Calculated properties

Task: estimate the r²SCAN+U result for 3R-CuO₂Rh (temperature: 300).
Answer: r2SCAN+U Boltzmann-transport lattice thermal conductivity κl along the highest-κ direction at 300 K 73.23 W m⁻¹ K⁻¹, average lattice thermal conductivity of the isotopically pure crystal at 300 K (BTE, r2SCAN+U) 72.17 W m⁻¹ K⁻¹, relative weight of four-phonon processes in the scattering of heat-conducting phonons at 300 K (r2SCAN+U Boltzmann transport) 21.2 %, MFP above which phonons contribute half of κL at 300 K from the Boltzmann transport equation with r²SCAN+U 77.3 nm, κL along a at 300 K (BTE, r2SCAN+U) 73.23 W m⁻¹ K⁻¹ and κ_lat,b (300 K, BTE, r²SCAN+U) 73.23 W m⁻¹ K⁻¹

Q: What does r²SCAN+U give for ZnNi3O4 (Pm-3m) (temperature: 300, grain: 20) (remark: without scattering by spins)?
A: The r2SCAN+U Boltzmann-transport lattice thermal conductivity κl along the highest-κ direction at 300 K is 28.42 W m⁻¹ K⁻¹, the average lattice thermal conductivity of the isotopically pure crystal at 300 K (BTE, r2SCAN+U) is 29.06 W m⁻¹ K⁻¹, the κL along a at 300 K (BTE, r2SCAN+U) is 28.42 W m⁻¹ K⁻¹, the κ_lat,b (300 K, BTE, r²SCAN+U) is 28.42 W m⁻¹ K⁻¹ and the κL along c at 300 K (r2SCAN+U, phonon BTE) is 28.42 W m⁻¹ K⁻¹.